Calculated properties

compound, case, functional, remark, result
an Al vacancy near the interface of SiO2 on the polar faces of Al0.25Ga0.75N, "1.4 Å into the Al0.25Ga0.75N from interface 2, the N face, (000-1), of Al0.25Ga0.75N against SiO2, at a site bonded to 4 N", HSE06, one site in one model; this method missed its lab check, "defect level (-2/-3) above E_V of a-SiO2 3.88 eV; E_C − E_t (-2/-3, a-SiO2) 3.60 eV"
interstitial O near the interface of SiO2 on the polar faces of 4H-SiC (model 3), "5.6 Å into the 4H-SiC from interface 1, the Si face, (0001), of 4H-SiC against SiO2, bonded to 1 C + 2 Si at charge +2, bonded to 4 Si at charge -2", HSE06, one site in one model; its depth differs with its charge; this method missed its lab check, "defect level (0/-2) above E_V of a-SiO2 5.12 eV; E_C − E_t (0/-2, a-SiO2) 2.35 eV"